crystal; symmetry; case; functional; result
Al2NiRu; P4/mmm; uniaxial strain ε = -1% along [100]; GGA-PBEsol; volume 12.5 Å³/atom
Hf4PdCd; C2/m; -; GGA-PBE; "shortest distance from Cd to its first shell of neighbours 3.028 Å; longest distance from Cd to its first shell of neighbours 3.250 Å"
Mg2GeZnS4; P4mm; +1.5% shear strain between [100] and [001]; r²SCAN; longest distance from Ge to its first shell of neighbours 2.789 Å
silica; P6522; uniaxial [0001] strain of +1.5%, laterally clamped; BKS (force field); "energy relative to the unstrained cell 2.185 meV/atom; uniaxial stress, positive in tension 2.577 GPa"